Relaxed structures from a DFT study of an ordered monolayer of the thiol C6H5F9S (R-SH → RS* + ½ H2, R = 1H,1H,2H,2H-perfluorohexyl) on bare Al(111)

They can include metastable forms, forms that only their symmetry keeps from distorting, and reference structures, such as a clean host or a free molecule. Many lattices were held, and may come from another functional. Learned potentials proposed many of the starting structures, and made any amorphous part.

A slab (16 Al, 6 C, 9 F, 4 H and 1 S atoms), relaxed in rev-vdW-DF2 with the first 8 atoms held:
36
Lattice="2.8203 4.8848 0 -2.8203 4.8848 0 0 0 36" pbc="T T F"
Al 0 1.628 1
Al -1.41 4.071 1
Al 1.41 4.071 1
Al 0 6.513 1
Al 0 3.257 3.303
Al -1.41 5.699 3.303
Al 1.41 5.699 3.303
Al 0 8.141 3.303
Al -1.381 2.415 5.654
Al -2.806 4.878 5.65
Al 0.039 4.875 5.652
Al 1.396 2.453 5.776
Al -1.433 4.083 7.938
Al 0.082 6.461 7.97
Al 0.027 1.587 8.28
Al 1.464 4.052 8.284
S 0.467 2.975 10.233
H -0.507 6.36 10.789
C -1.125 7.069 11.367
H 0.488 8.542 11.375
H -1.727 6.505 12.096
C -0.272 8.131 12.062
H 1.914 4.075 12.415
F 1.299 6.532 12.893
F -0.466 4.043 13.337
C 0.431 7.545 13.273
C -1.57 3.71 14.089
F -0.496 6.981 14.123
F -2.344 4.829 14.223
F -0.335 2.157 15.392
C -1.099 3.28 15.514
F 0.848 4.692 15.619
C -0.258 4.332 16.306
F 0.632 7.888 16.288
F -0.994 5.43 16.574
F 0.128 3.774 17.476

A slab (16 Al, 6 C, 9 F, 4 H and 1 S atoms), relaxed in rev-vdW-DF2 with the first 8 atoms held:
36
Lattice="-5.6405 0 0 0 -4.8848 0 0 0 36" pbc="T T F"
Al -2.82 -3.257 1
Al 0 -3.257 1
Al -4.23 -0.814 1
Al -1.41 -0.814 1
Al -4.23 -4.071 3.303
Al -1.41 -4.071 3.303
Al -2.82 -1.628 3.303
Al 0 -1.628 3.303
Al -4.236 -2.374 5.644
Al -1.404 -2.374 5.642
Al 0 -4.864 5.666
Al -2.821 -0.01 5.741
Al -2.819 -3.185 7.829
Al -0.001 -3.181 7.994
Al -4.256 -0.736 8.167
Al -1.388 -0.723 8.175
S -2.833 -1.004 10.119
H -3.772 -3.797 10.96
H -2 -3.84 11.107
C -2.92 -4.427 11.258
F -4.797 -1.539 12.431
C -3.007 -4.846 12.724
F -5.331 -4.337 12.936
H -2.281 -0.761 12.942
C -4.381 -0.436 13.154
H -2.748 -3.985 13.362
F -0.737 -2.176 14.556
C -4.415 -0.834 14.667
F -3.607 -1.936 14.806
F -0.965 -0.063 15.214
C -0.165 -1.17 15.284
F -3.878 -4.698 15.404
C -0.164 -1.613 16.786
F -4.982 -2.66 16.999
F -1.425 -1.977 17.117
F -5.428 -0.591 17.583

A slab (16 Al, 6 C, 9 F, 4 H and 1 S atoms), relaxed in rev-vdW-DF2 with the first 8 atoms held:
36
Lattice="2.8203 4.8848 0 -2.8203 4.8848 0 0 0 36" pbc="T T F"
Al 0 1.628 1
Al -1.41 4.071 1
Al 1.41 4.071 1
Al 0 6.513 1
Al 0 3.257 3.303
Al -1.41 5.699 3.303
Al 1.41 5.699 3.303
Al 0 8.141 3.303
Al -0.028 4.87 5.65
Al -0.004 9.753 5.649
Al 1.389 2.409 5.668
Al -1.393 2.441 5.766
Al 1.445 4.069 7.95
Al -0.041 6.426 7.989
Al 0.026 1.56 8.229
Al -1.46 4.005 8.271
S -0.303 2.891 10.196
H 1.294 5.821 11.047
C -0.989 1.773 11.522
H -1.897 5.626 11.677
H 1.136 7.247 12.137
C 0.235 1.319 12.319
H 0.779 2.207 12.675
F 2.22 4.118 13.145
C -0.094 0.469 13.53
F -0.806 4.293 13.675
F 1.763 5.956 14.305
C -1.647 5.103 14.409
F -1.026 6.306 14.59
F 0.382 8.135 15.668
C -1.848 4.468 15.817
F 0.347 3.49 15.979
F 0.16 0.389 16.563
C -0.542 4.256 16.65
F 0.034 5.436 16.957
F -0.87 3.622 17.8

A slab (20 Al, 6 C, 9 F, 4 H and 1 S atoms), relaxed in rev-vdW-DF2 with the first 10 atoms held:
40
Lattice="-7.0507 2.4424 0 0 -4.8848 0 0 0 36" pbc="T T F"
Al -2.82 -3.257 1
Al 0 -3.257 1
Al -4.23 -0.814 1
Al -1.41 -0.814 1
Al -5.64 1.628 1
Al -1.41 -4.071 3.303
Al -5.64 -1.628 3.303
Al -2.82 -1.628 3.303
Al 0 -1.628 3.303
Al -4.23 0.814 3.303
Al -4.233 -2.448 5.612
Al -1.38 -2.444 5.644
Al -5.661 -0.029 5.63
Al -2.792 -0.031 5.609
Al -0.037 0.008 5.76
Al -2.813 -3.275 7.898
Al -5.608 1.54 7.922
Al -4.211 -0.867 8.009
Al -1.397 -0.878 8.239
Al -6.999 -0.875 8.264
S -0.894 -4.428 10.245
H -6.142 1.315 10.57
C -6.7 1.984 11.25
H -5.265 -1.257 11.301
F -3.886 -3.41 11.65
H -0.224 -1.085 11.949
C -5.742 -1.971 11.995
C -4.641 -2.798 12.635
H -6.265 -1.397 12.776
F -3.122 -0.989 12.778
F -1.703 -3.288 13.218
F -5.19 1.078 13.409
C -3.672 -1.986 13.545
C -2.497 -2.771 14.207
F -4.417 -1.423 14.548
F -0.963 -0.932 14.479
F -3.005 -3.789 14.959
C -1.55 -1.953 15.146
F -0.575 -2.785 15.587
F -2.213 -1.462 16.212

A slab (20 Al, 6 C, 9 F, 4 H and 1 S atoms), relaxed in rev-vdW-DF2 with the first 10 atoms held:
40
Lattice="-7.0507 2.4424 0 0 -4.8848 0 0 0 36" pbc="T T F"
Al -2.82 -3.257 1
Al 0 -3.257 1
Al -4.23 -0.814 1
Al -1.41 -0.814 1
Al -5.64 1.628 1
Al -1.41 -4.071 3.303
Al -5.64 -1.628 3.303
Al -2.82 -1.628 3.303
Al 0 -1.628 3.303
Al -4.23 0.814 3.303
Al -4.233 -2.468 5.645
Al -1.456 -2.465 5.625
Al -5.64 -0.013 5.622
Al -0.045 -0.031 5.61
Al -2.804 -0.014 5.781
Al -0.015 -3.264 7.894
Al -4.295 -0.896 8.011
Al -5.682 1.57 8.001
Al -2.916 -3.311 8.228
Al -1.446 -0.907 8.167
S -1.698 0.487 10.114
H -3.157 -1.143 11.204
H -0.814 -1.996 11.567
C -2.371 -0.462 11.57
F -6.417 -2.304 11.908
C -1.275 -1.277 12.266
H -2.831 0.268 12.25
C -0.171 -0.431 12.878
H -1.735 -1.861 13.082
F -5.727 0.189 13.083
F -4.284 -2.39 13.476
F -0.719 -4.279 13.615
C -6.272 1.21 13.823
C -5.091 -2.885 14.47
F -3.545 0.174 14.765
F -7.023 0.679 14.837
F -5.594 -1.851 15.201
C -4.149 1.191 15.424
F -3.187 -2.852 15.874
F -4.819 0.696 16.482

A slab (20 Al, 6 C, 9 F, 4 H and 1 S atoms), relaxed in rev-vdW-DF2 with the first 10 atoms held:
40
Lattice="-7.0507 2.4424 0 0 -4.8848 0 0 0 36" pbc="T T F"
Al -2.82 -3.257 1
Al 0 -3.257 1
Al -4.23 -0.814 1
Al -1.41 -0.814 1
Al -5.64 1.628 1
Al -1.41 -4.071 3.303
Al -5.64 -1.628 3.303
Al -2.82 -1.628 3.303
Al 0 -1.628 3.303
Al -4.23 0.814 3.303
Al -4.223 -2.452 5.617
Al -5.675 -0.032 5.595
Al -2.815 -0.027 5.644
Al -0.051 -0.005 5.615
Al -1.381 -2.439 5.831
Al -5.722 1.591 7.858
Al -2.929 -3.382 7.989
Al -4.314 -0.892 8.015
Al -0.062 -3.348 8.278
Al -1.512 -0.901 8.307
S -0.952 -2.26 10.294
H -6.153 1.749 10.493
C -6.717 1.126 11.212
H -5.283 -0.515 11.313
F -3.924 -3.215 11.651
H -0.214 -0.643 11.889
C -5.768 0.211 11.988
C -4.676 1.047 12.633
F -3.15 -0.757 12.768
H -6.303 -0.35 12.77
F -1.743 -3.331 13.216
F -5.235 -2.838 13.41
C -3.702 0.236 13.54
C -2.53 -3.862 14.203
F -0.987 -0.812 14.451
F -4.443 -0.334 14.542
F -3.042 -2.853 14.966
C -1.572 0.205 15.129
F -0.596 -3.847 15.565
F -2.221 -0.294 16.199

A slab (24 Al, 6 C, 9 F, 4 H and 1 S atoms), relaxed in rev-vdW-DF2 with the first 12 atoms held:
44
Lattice="-1.4101 7.3272 0 -5.6405 0 0 0 0 36" pbc="T T F"
Al -5.641 1.628 1
Al -2.82 1.628 1
Al -4.23 4.071 1
Al -1.41 4.071 1
Al -5.641 6.513 1
Al -2.82 6.513 1
Al -4.23 0.814 3.303
Al -1.41 0.814 3.303
Al -5.641 3.257 3.303
Al -2.82 3.257 3.303
Al -4.23 5.699 3.303
Al -1.41 5.699 3.303
Al -4.24 2.427 5.628
Al -1.378 2.41 5.634
Al -2.799 4.876 5.647
Al -4.215 7.289 5.614
Al -5.612 4.866 5.654
Al -1.44 7.324 5.746
Al -2.871 1.604 7.908
Al -1.38 4.034 8.044
Al -5.541 6.46 7.963
Al -4.209 4.033 8.078
Al -5.638 1.615 8.216
Al -2.742 6.43 8.261
S -0.941 0.549 10.193
H -4.268 0.024 10.785
C -5.22 0.032 11.341
F -3.481 2.32 11.534
F -5.572 3.078 11.614
H -6.847 6.328 11.66
C -4.632 2.336 12.302
F -4.259 5.227 12.409
C -5.132 0.93 12.579
H -0.472 1.022 13.071
F -2.324 4.369 13.07
H -4.44 0.465 13.301
C -3.636 4.533 13.409
C -4.289 3.124 13.602
F -5.447 3.278 14.326
F -3.416 2.375 14.353
F -2.882 6.516 14.489
C -3.686 5.44 14.684
F -4.942 5.892 14.907
F -3.256 4.776 15.776

A slab (24 Al, 6 C, 9 F, 4 H and 1 S atoms), relaxed in rev-vdW-DF2 with the first 12 atoms held:
44
Lattice="-8.4608 0 0 0 -4.8848 0 0 0 36" pbc="T T F"
Al -5.641 -3.257 1
Al -2.82 -3.257 1
Al 0 -3.257 1
Al -7.051 -0.814 1
Al -4.23 -0.814 1
Al -1.41 -0.814 1
Al -7.051 -4.071 3.303
Al -4.23 -4.071 3.303
Al -1.41 -4.071 3.303
Al -5.641 -1.628 3.303
Al -2.82 -1.628 3.303
Al 0 -1.628 3.303
Al -7.057 -2.392 5.635
Al -4.222 -2.395 5.64
Al -8.453 -4.864 5.665
Al -2.839 -4.865 5.696
Al -1.421 -2.401 5.719
Al -5.637 -0.009 5.748
Al -5.637 -3.157 7.881
Al -0.006 -3.19 8.032
Al -2.841 -3.163 8.106
Al -1.435 -0.747 8.071
Al -7.09 -0.744 8.212
Al -4.242 -0.681 8.306
S -5.78 -0.989 10.234
H -6.67 -3.675 10.833
C -6.193 -4.488 11.401
F -0.593 -4.356 11.368
F -0.035 -1.62 11.401
H -5.244 -4.102 11.803
C -0.026 -0.455 12.149
F -2.981 -0.344 12.095
F -2.38 -2.444 12.466
C -7.078 -0.066 12.562
C -2.423 -1.196 13.007
H -6.629 -0.925 13.084
H -7.168 -4.128 13.293
C -0.973 -0.725 13.357
F -4.525 -1.92 13.853
F -1.071 -4.472 14.117
F -0.386 -1.699 14.129
C -3.4 -1.256 14.229
F -3.761 -0.015 14.627
F -2.85 -1.91 15.273

A slab (24 Al, 6 C, 9 F, 4 H and 1 S atoms), relaxed in rev-vdW-DF2 with the first 12 atoms held:
44
Lattice="-1.4101 7.3272 0 -5.6405 0 0 0 0 36" pbc="T T F"
Al -5.641 1.628 1
Al -2.82 1.628 1
Al -4.23 4.071 1
Al -1.41 4.071 1
Al -5.641 6.513 1
Al -2.82 6.513 1
Al -4.23 0.814 3.303
Al -1.41 0.814 3.303
Al -5.641 3.257 3.303
Al -2.82 3.257 3.303
Al -4.23 5.699 3.303
Al -1.41 5.699 3.303
Al -4.264 2.419 5.641
Al -1.418 2.422 5.618
Al -5.667 4.877 5.65
Al -4.246 7.303 5.613
Al -2.847 4.871 5.657
Al -7.031 7.323 5.751
Al -2.788 1.618 7.934
Al -4.285 4.053 8.024
Al -2.942 6.476 8
Al -5.674 1.637 8.137
Al -1.47 4.051 8.083
Al -5.752 6.44 8.219
S -4.63 0.723 10.086
H -1.183 0.273 11.061
H -0.703 2.811 11.057
C -0.258 0.721 11.459
C -0.541 2.151 11.928
F -5.552 4.901 11.9
F -3.826 2.538 12.232
H -5.512 0.084 12.266
H -1.466 2.173 12.528
F -3.005 5.043 12.54
C -5.079 2.729 12.796
C -5.199 4.264 13.067
F -4.59 7.199 13.242
C -3.885 4.936 13.585
F -5.059 2.089 14.02
F -6.197 4.469 13.979
C -4.044 6.374 14.171
F -2.817 6.85 14.492
F -3.333 4.158 14.56
F -4.811 6.387 15.277
